1. LaTaN3 [C2/m], temperature: 300, grain: 20: r²SCAN κ_ph ∥ c (300 K, BTE, r2SCAN) 7.85 W m⁻¹ K⁻¹
2. CuIn2AsTe2 [I-4m2], temperature: 300: r²SCAN+rVV10 κ_ph ∥ c (300 K, BTE, r2SCAN) 6.62 W m⁻¹ K⁻¹, relative increase in κ_ph at T = 300 K with all elements monoisotopic (r²SCAN including dispersion forces) 0.96 %
3. HgGa4As4S [Cm], temperature: 300: r²SCAN κ_ph ∥ c (300 K, BTE, r2SCAN) 3.47 W m⁻¹ K⁻¹
4. chalcopyrite AgAlTe2, temperature: 300: r²SCAN+rVV10 κ_ph ∥ c (300 K, BTE, r2SCAN) 1.43 W m⁻¹ K⁻¹
5. Mg4ZnSe5 [Cmc21], temperature: 300: r²SCAN κ_ph ∥ c (300 K, BTE, r2SCAN) 14.00 W m⁻¹ K⁻¹, lattice thermal conductivity enhancement on isotopic purification at 300 K (r2SCAN) 5.4 %
6. GaAlN2 [P3m1]: r²SCAN κ_ph ∥ c (300 K, BTE, r2SCAN) 132.65 W m⁻¹ K⁻¹
7. Bi3InTa4O16 [P2], temperature: 300: r²SCAN κ_ph ∥ c (300 K, BTE, r2SCAN) 2.50 W m⁻¹ K⁻¹
8. Hg2Cd2ZnSe5 [C2], temperature: 300: r²SCAN+rVV10 κ_ph ∥ c (300 K, BTE, r2SCAN) 0.61 W m⁻¹ K⁻¹